Computed values

a single Si adatom on bare NiSi(010), in the setting Pnma, whose b is the shortest axis was studied in RPBE (remark: not checked against measurements; the thin slab distorts; the surface is metastable, as it has a lower form), where its E_ads (vs. isolated atom, negative = bound) equals -4.784 eV. In-doped rocksalt AlN with 8.33% of the cation sites substituted (0 GPa, Al44In4N48 quasirandom supercell, single configuration) was studied in r2SCAN (remark: the same calculation in HSE06 missed its lab check), where its calculated bandgap (counting any defect levels) equals 4.80 eV. The point defect Fe_{Ti} in anatase titanium(IV) oxide (charge 0, spin 2, about D2d symmetry, nucleus: O with 2 Ti at 1.91 to 1.95 Å and 1 Fe at 1.96 Å, 1.96 Å from the atom with the most spin, mean of 4 alike) was studied in HSE06, where its Fermi contact hyperfine coupling a_iso of ¹⁷O equals -13.8 MHz, its anisotropic ¹⁷O hyperfine coupling constant b (A∥ = a + 2b) equals -1.34 MHz, its eQV_zz/h at the ¹⁷O nucleus equals -2.85 MHz, its η equals 0.20, its Voronoi atomic spin population ρ equals 0.073 electrons and its s-orbital spin population in the atom's PAW sphere equals 0.006 electrons. Within optB88-vdW//r2SCAN+rVV10, the reaction [C6H5S]* + Hf(NMe2)4 → NMe2* + [C6H5S]Hf(NMe2)3 (Hf(NMe2)4 = tetrakis(dimethylamido)hafnium) at a full inhibitor layer of benzenethiol (bound by PhSH + OH* → C6H5S* + H2O; 4.2 per nm²) on amorphous HfO2 with 6.7 OH per nm² (1.19 nm² cell) (remark: not checked against measurements; from a constrained structure, not a true saddle; one patch of a glass that a learned potential made) is found to have an energy of the transition state with respect to the separated reactants of 1.35 eV and a reaction barrier from the adsorbed state of 2.35 eV. dissociation of adsorbed SiH2I into SiHI* and H* on Si-terminated NiSi2(111) was studied in harmonic transition-state theory on r2SCAN+rVV10//rev-vdW-DF2 (remark: the same calculation in rev-vdW-DF2 missed its lab check on barriers), where its log10 of the rate constant of the forward reaction in s⁻¹ at 200 °C equals 4.6, its log10 of the rate constant of the forward reaction in s⁻¹ at 300 °C equals 5.9, its log10 of the rate constant of the forward reaction in s⁻¹ at 400 °C equals 6.8 and its base-10 logarithm of the per-site reverse rate constant in s⁻¹ at 300 °C and unit coverages equals 6.3. Within DD-PBE0 on HSE06 geometries, the point defect V_{O} in rutile tin(IV) oxide (charge +1, spin 1/2, about C2v symmetry, nucleus: Sn with 6 O at 2.05 to 2.09 Å, 4.82 Å from the atom with the most spin, mean of 4 alike) is found to have a Voronoi atomic spin population ρ of 0.002 electrons. Within r2SCAN+rVV10, a neutral C atom on Si's site in clean Si(111)-2×2 with adatoms (1.54 nm² cell) (remark: this method missed its lab check) is found to have a segregation energy from the sixth atomic layer to an adatom's place (negative if favourable) of 1.46 eV, a segregation energy from the sixth atomic layer to the top atomic layer (a site that bears an adatom) (negative if favourable) of 0.91 eV, a segregation energy from the sixth atomic layer to the top atomic layer (a threefold site) (negative if favourable) of -0.61 eV, a ΔE_seg(L6→L2), negative for favourable segregation of -0.25 eV and a ΔE_seg from layer 6 to layer 3, negative when the atom prefers layer 3 of -0.24 eV. the gas-phase reaction [Nb(OH)5]2 → 2 Nb(OH)5 was studied in a collision-limit estimate on r2SCAN-D4//PBE0-D3(BJ) (remark: not checked against measurements), where its log10 of an upper bound on the high-pressure rate constant in s⁻¹ at 200 °C equals 6.9, its log10 of an upper bound on the high-pressure rate constant in s⁻¹ at 300 °C equals 9.4 and its log10 of an upper bound on the high-pressure rate constant in s⁻¹ at 400 °C equals 11.2. Within r2SCAN+rVV10+SOC, Sn adatom on a freestanding 2H-MoS2 monolayer (remark: such values missed their lab check) is found to have a (2+/+) defect level above the top of the valence band of -0.12 eV, a (2+/+) defect level below the bottom of the conduction band of 1.85 eV, a (+2/+1) charge transition level relative to the vacuum level of -6.24 eV, a (+/0) defect level above the top of the valence band of 0.97 eV, a donor ionization energy (+/0) of 0.76 eV and a (+1/0) charge transition level relative to the vacuum level of -5.15 eV. Within LDA on r2SCAN+rVV10 geometries, a Pca2_1 HfO2 (001) slab in vacuum (6 cation layers) (P along [001], 1×2 supercell, 2 each of OH⁻ on the (+) polar surface and H⁺ on the (−) polar surface, Hf-site doping with 2 Al plus 1 O vacancy per 52 Å² supercell, Al in cation layer 1 counted from the (+) surface) (remark: the same calculation in r2SCAN+rVV10 missed its lab check; includes a lasting rearrangement of the host; the doped film is only metastable with the dopants in the middle) is found to have an E_seg (referenced to the film center, negative if favorable) of -0.848 eV per Al. Within ωB97M-V//PBE0-D3(BJ), the gas-phase reaction SiH2(NEt2)2 + HF → SiH2F(NEt2) + HNEt2 (remark: not checked against measurements; the barrier from the reactants' complex may be much higher) is found to have an enthalpy of activation at 298 K (one step, relative to separated reactants) of 4.6 kJ mol⁻¹, a single-step activation free energy from separated reactants at 298 K and 1 bar of 52 kJ mol⁻¹, a single-step activation free energy from separated reactants at 500 K and 1 bar of 84 kJ mol⁻¹ and a single-step activation free energy from separated reactants at 700 K and 1 bar of 117 kJ mol⁻¹. gaseous Fe(OAc)3 was studied in PBE0-D3(BJ), where its electric dipole moment equals 0.16 D, its energy of the highest-lying occupied molecular orbital equals -7.97 eV, its calculated energy difference between the LUMO and the HOMO equals 4.85 eV, its ZPVE equals 405.3 kJ mol⁻¹, its standard entropy S° at 298 K equals 561 J/(mol K) and its strongest infrared absorption peak, harmonic wavenumber equals 1534 1/cm. Within TASK on r2SCAN geometries, GaAs (F-43m) with C on 3.7% of the As sites (8.1×10²⁰ cm⁻³) (periodic array of neutral dopants, at the undoped r2SCAN lattice, no spin-orbit coupling) (remark: not checked against measurements) is found to have a hole Fermi energy E_v − E_F of the undoped host at equal hole density in the rigid-band approximation of 0.263 eV and a rigid-band density of states at the Fermi level of the undoped host at the same hole concentration of 4.9e+21 per eV per cm³. Within r2SCAN+rVV10, polar orthorhombic (Pca21) Hf0.5Zr0.5O2 with Ti on 6.25% of the cation sites ((001) film at +2% biaxial strain, one quasi-random Hf15Zr15Ti2O64 cell) is found to have a ρ of 7.831 g/cm^3 and an effective polar optical phonon frequency of 279 1/cm. The band of the bend of OH bonded to two Zr (the 2nd highest in wavenumber of 4 such; one mode per cell) at the reacting site after the step O-H* + MoO2Cl2 → O-MoO2Cl* + HCl on hydroxylated monoclinic ZrO2(-111), with 4.5 bridging OH per nm² (1.3 nm² cell) was studied in r2SCAN+rVV10 (remark: such values missed their lab check in r2SCAN+rVV10; the product may have lower forms), where its harmonic vibrational frequency equals 785 1/cm and its harmonic wavenumber ν̃ of the deuterated analogue (D instead of H) equals 580 1/cm. Within r2SCAN+rVV10, the reaction O-H* + Ru(tmm)(CO)3 → O-Ru(CO)3(tmm·H)* (Ru(tmm)(CO)3 = tricarbonyl(trimethylenemethane)ruthenium) on OH-terminated amorphous InGaZnO4 (6.9 OH nm⁻²) (1.16 nm² surface unit cell) (remark: one patch of a glass that a learned potential made; the slab has a lower form) is found to have a product-state length of the newly formed H–C bond of 1.09 Å and a product-state length of the newly formed Ru–O bond of 2.10 Å. Within B2GP-PLYP-D3(BJ)//ωB97X-D3(BJ), the gas-phase electron-impact dissociative ionization MoO2H2 + e⁻ → H⁺ + MoO2H + 2e⁻ (remark: not checked against measurements) is found to have a thermochemical threshold at 0 K of 16.58 eV. Within HSE06, interstitial H in a stack of amorphous HfO2 and amorphous SiO2 between TiN(001) electrodes with 1.7 more O per nm² (2.3 Å from the electrode's outer plane at interface 2 (with the amorphous SiO2), 8.6×10¹³ per cm²) (remark: one site in one model; not checked against measurements) is found to have a defect formation energy at the electrode Fermi level, referenced to H2 molecules of 0.10 eV. The point defect N_{O} in cubic yttrium(III) oxide (space group Ia-3) (charge +3, spin 1, about C1 symmetry, nucleus: Y with 5 O at 2.15 to 2.30 Å and 1 N at 2.72 Å, 2.72 Å from the atom with the most spin) was studied in PBEsol on HSE06 geometries (remark: this charge is never the stable one; the isotropic part lacks core polarization), where its isotropic HFCC of ⁸⁹Y equals -1.70 MHz and its axial component b of the ⁸⁹Y hyperfine tensor (where A∥ = a + 2b) equals -1.05 MHz. Within scalar-relativistic PBE0, the Sb–Hf pair (neutral atoms, isolated) (lowest electronic state found, relative to the separated-atom limit) (remark: not checked against measurements; lacks spin-orbit coupling, which matters here) is found to have an interatomic potential at 1.1 Å of 183.6 eV, an interatomic potential at 1.2 Å of 121.1 eV, an interatomic potential at 1.3 Å of 80.29 eV, an interatomic potential at 1.4 Å of 53.53 eV, an interatomic potential at 1.5 Å of 35.59 eV and an interatomic potential at 1.6 Å of 23.49 eV. Within r2SCAN, the point defect Cu_{In} in bixbyite indium sesquioxide (space group Ia-3) (at the In site with 6 O neighbors (average distance 2.19 Å), spin moment 2 μB in the 0 charge state and 1 μB in the -1 charge state, with the 0 charge state in a metastable structure) (remark: such barriers missed their lab check, and real ones can be far lower) is found to have a classical electron trapping barrier from configuration-coordinate potential energy curves, defect charge 0 before capture of 0.08 eV and a Marcus barrier height for electron trapping at the defect with charge 0 of 0.07 eV. Tetrakis(ethylmethylamido)hafnium adsorbed on a full inhibitor layer of acetylacetone (enol) (bound by Hacac → C5H7O2* + ½ H2; 2.5 per nm²), less one molecule per cell, on clean (0001) surface of ruthenium (1.57 nm² surface unit cell) was studied in r2SCAN+rVV10, where its d_min(H_molecule–Ru_surface) equals 2.14 Å, its z-position of the precursor Hf relative to the top heavy atom of the undisturbed layer equals 2.9 Å and its q_Bader of the adsorbed molecule equals 0.10 e. Within r2SCAN+rVV10, (Sc, Mo) co-doped monoclinic ZrO2 (P21/c) with 6.25% Sc and 3.12% Mo on the cation sites (0 GPa, Zr29Sc2MoO64 quasirandom supercell, single configuration) is found to have a ρ of 5.745 g/cm^3 and an effective polar optical phonon frequency of 346 1/cm. Within HSE06 on r2SCAN+rVV10 geometries, rock salt GaN with Zn on 6.25% of the cation sites and Mo on 2.08% of the cation sites (stress-free, one quasi-random Ga44Zn3MoN48 cell) (remark: this method missed its lab check) is found to have a calculated bandgap (counting any defect levels) of 1.91 eV. Within rev-vdW-DF2 on r2SCAN+rVV10 geometries, one HF molecule in hydrogenated amorphous silicon, with 10% H (modelled as H12Si108) (at one cell's lowest site, centred 2.43 Å from the nearest atom of the undisturbed glass, closest contact H to H 1.60 Å) (remark: not checked against measurements; a learned potential made the glass; for the intact gas, which may also react with the glass) is found to have a solution energy (relative to the free gas, negative if bound) of -0.39 eV. Within HSE06-D3(BJ)//r2SCAN+rVV10, the etch step (*O)3SiF + H2O(g) → (*O)2SiF(OH) + *OH (H2O breaking the Si-O back bond) on (101)-oriented SiO2 in the alpha-cristobalite phase with 4.9 surface F atoms per nm² (1.63 nm² supercell) (remark: r2SCAN+rVV10 missed its lab check on barriers) is found to have an activation energy E_a with respect to the adsorbed reactant state of 1.30 eV, an energy of the transition state with respect to the infinitely separated reactants of 1.04 eV, a reverse barrier height of 0.61 eV and an overall barrier height (largest energy of any state relative to any preceding state) of 1.30 eV. Within rev-vdW-DF2 on r2SCAN+rVV10 geometries, the reaction Si-N + HF → Si-F + H-N of one molecule with one Si-N bond in Si2N2O glass (one site chosen for a low-lying product: 1.76 Å bond, attacked Si with 2 O and 2 N neighbors, leaving N with 3 Si neighbors, angles to the bond 116° and 130°) (remark: the same calculation in r2SCAN+rVV10 missed its lab check on reaction energies; a learned potential made the glass; the molecule splits at another bond first; the attacked bond doesn't fully break) is found to have an energy change on reaction, starting from the free gas and the gas-free glass (negative when favoured) of -1.26 eV. Within PBEsol on HSE06 geometries, the point defect Ti_{i} in wurtzite gallium mononitride (charge state +3, total spin 1/2, point group approx. Cs) is found to have a total spin population on the Ga atoms of 0.11 electrons, a total spin population on the N atoms of 0.14 electrons and a total spin population on the Ti atoms of 0.75 electrons. the gas-phase reaction Nb(NMe2)5 + SiH4 → NbH(NMe2)4 + SiH3(NMe2) was studied in CCSD(T)//PBE0-D3(BJ) (remark: not checked against measurements), where its enthalpy of reaction at 298 K equals 26.7 kJ mol⁻¹. The removal of one surface atom as SiHCl(g) on Si(100) slab with HCl uptake of 5.1 molecules per square nanometre, built from the bare p(2×2) surface with buckled dimers (surface unit cell of 1.18 nm²) was studied in RPBE//r2SCAN+rVV10 (remark: not checked against measurements; a rebuilt layer, which a real surface needn't reach; an upper bound), where its E_removal (easiest site found, any ligands from the surface) equals 2.89 eV. Si-Ge bond breaking by HF2⁻(aq) in SiGe modeled as a SiH(GeH3)(OH)-GeH3 cluster (3 additional explicit H₂O, etchant at 1 mol L⁻¹, associative reaction path) was studied in r2SCAN-D4/SMD//B3LYP-D4 (remark: this method missed its lab check), where its G(Int3) − G(separated reactants) at 25 °C (Int3: bond cleaved, new group on the centre) equals 29.1 kJ mol⁻¹ and its G_rel of the product complex (25 °C, reference: infinitely separated reactants) equals -81.9 kJ mol⁻¹. Within harmonic transition-state theory on rev-vdW-DF2, the H-transfer step from adsorbed BH2N(CH3)2 to the W(110) surface, BH2N(CH3)2* → BHN(CH3)2* + H* (remark: this method missed its lab check on barriers) is found to have a log10 of the rate constant of the forward reaction in s⁻¹ at 200 °C of 9.9, a log10 of the rate constant of the forward reaction in s⁻¹ at 300 °C of 10.6, a log10 of the rate constant of the forward reaction in s⁻¹ at 400 °C of 11.1, a base-10 logarithm of the per-site reverse rate constant in s⁻¹ at 300 °C and unit coverages of 9.0 and a log10 of the reactive sticking probability at 300 °C of 0.0.